Formula	Space group	Theory	Formation enthalpy [eV/atom]	measured
NbSi2	Fm-3m	DFT (PBEsol)	0.3	NbSi2 (P6222): formation enthalpy = -32.1 kcal/mol, or -0.464 eV/atom (298 K)